With r²SCAN, we obtain for InRh₄SnZn₂ (space group P4/mmm) a principal component of the electric field gradient at the tin site of 0.42 ×10²¹ V/m² and an EFG asymmetry parameter η at the Sn site of 0.00.